Calculated properties

- Al₃Ca₂Ga₄Zn in C222, no. 21: BLYP electronic density of states near the Fermi level (within about 0.4 eV) 0.229 states/eV per atom
- stannite Cu₂SiTe₄Zn, Pt at the Zn position, substitution level 1/4: hybrid DFT (HSE06) (remark: doubtful: it includes the strain energy of another functional's geometry) substitutional energy 1.5 eV
- CuPdSn in I4/mmm, no. 139, (001) surface, 13.5 Å thin film: DFT (r2SCAN) surface energy 0.8 J/m²
- O₆V₂W in P4₂/mnm, no. 136, (100) surface, 4.6 Å thin film: DFT (r2SCAN) net magnetic moment μ 0.4 Bohr magnetons per atom
- CoGa₄Sc₅ in P4/mmm, no. 123, (110) surface, 9.1 Å thin film: DFT (r2SCAN) surface energy 1.4 J/m²
- CaGe₆Mn₄ in I4̄2m, no. 121: DFT-PBEsol lowest Γ-point phonon frequency excluding acoustic modes (imaginary reported as negative) 55.02 cm^-1
- CsBrF₆ (caesium hexafluorobromate) in R3̄, no. 148: DFT-PBEsol (remark: doubtful) m_e* 3.13 m₀
- Ni₈Sb in I4/mmm, no. 139: MVS electronic density of states near the Fermi level (within about 0.2 eV) 1.305 states/eV per atom, spin polarization near the Fermi level -73.83 %, largest atomic spin magnetic moment 0.606 Bohr magnetons
- LaP₂Rh₂ in Fmmm, no. 69, Te at the P position (4-fold site), substitution level 1/12: DFT-PBEsol substitutional energy 2.1 eV
- InGa3Al3As7 in R3m, neutral Al-on-As antisite (site 3 of 7), 42-atom cell, from the pure elements: DFT (LDA) (remark: doubtful: it includes the strain energy of another functional's geometry) E_f 2.5 eV
- Au₈Hf₅Sc in Amm2, no. 38: DFT-PBEsol formation energy from the elements -0.6 eV per atom
- Ni₄Rh in I4/m, no. 87: PBEsol+SOC electronic density of states near the Fermi level (within about 0.2 eV) 1.444 states/eV per atom, largest atomic spin magnetic moment 0.724 Bohr magnetons, largest single-atom μ_orb (magnitude) 0.047 Bohr magnetons
- Co₂Ga₃V in P4/mmm, no. 123, (110) surface, 7.9 Å thin film: hybrid DFT (HSE06) electronic density of states near the Fermi level (within about 0.2 eV) 0.487 states/eV per atom
- GaPdRhZn in P4mm, no. 99, (110) surface, 12.9 Å thin film: DFT-PBEsol surface energy 1.4 J/m²
- WMoS4 in Cm: r²SCAN+D3(BJ) a-axis lattice constant 12.45 Å, unit cell dimension b 3.172 Å, lattice constant c 5.495 Å, volumetric mass density 6.312 g/cm³, mean NN distance 2.400 Å, conventional unit-cell parameter β 98.47 degrees
- Hf₂S₃Se₃V in Cm, no. 8, isolated sheet, number of layers: 2: HSE06+D3(BJ) (remark: doubtful) calculated band gap 0.4 eV
- B1 chromium mononitride, Al at the Cr position, 6.25% Al doping: PBEsol+DMFT (remark: not the ground state) maximum long-time d-shell magnetic moment in the paramagnetic phase 2.651 Bohr magnetons, largest unscreened (instantaneous) d-shell local moment 2.906 Bohr magnetons
- AgAlCo₂ in P6̄m2, no. 187, (112̄0) surface, 4.0 Å thin film: r²SCAN+rVV10 electronic density of states near the Fermi level (within about 0.2 eV) 0.473 states/eV per atom, largest atomic spin magnetic moment 1.916 Bohr magnetons
- HfTi₃ in Cmcm, no. 63: DFT-PBEsol electronic density of states near the Fermi level (within about 0.4 eV) 1.243 states/eV per atom
- Fr2Tl3I5 in C2/m: r²SCAN+D3(BJ)-ATM formation energy from the elements -1.3 eV per atom
- Pu3Ga in Pm-3m, (111) surface, 5.1 Å film: DFT-PBEsol (remark: not the ground state) E_vac − E_F 3.3 eV
- GeV₅ in Cmmm, no. 65: DFT (r2SCAN) a-axis lattice constant 4.131 Å, unit cell dimension b 12.30 Å, lattice constant c 3.145 Å, volumetric mass density 6.801 g/cm³, mean NN distance 2.557 Å, shortest interatomic contact 2.528 Å
- Ge₉Si₂Sn₅ in Cm, no. 8, neutral Sn vacancy defect (site 2 of 5), 48-atom supercell, elemental reference states: PET-OMat-S (machine-learned potential) E_f -0.1 eV
- AuCo₃N in Pm3̄m, no. 221, Ga at the Au position, substitution level 1/8: hybrid DFT (HSE06) total magnetization of the cell 39.3 Bohr magnetons, largest atomic spin magnetic moment 1.650 Bohr magnetons